Formula, System, Method, Remark, Mixing enthalpy ΔH_mix with respect to BP and AlP in the same 2D structure [meV per atom]
Al3BP4, two-dimensional crystal, PET-OMAD-S+D3(BJ) (machine-learned potential), doubtful: the cell and its end members may not have kept one structure, 128.1